With r2SCAN molecular dynamics, we obtain for the recoil ejection of HfF2 from the surface of (001)-oriented fluorinated monoclinic HfO2 with 7.6 bridging F per nm² (outward-normal kick to the whole HfF2 group incl. shared ligands, 4 Hf-O and 2 F-Hf bonds to the surface, Hf 1.13 Å below the highest atom, 1.06 nm² cell, 0 K) (remark: not checked against measurements; may be off, as the trajectory didn't conserve energy well) a residual outward E_trans of escaped HfF2O (est., E_recoil = 15.49 eV) of 0.01 eV.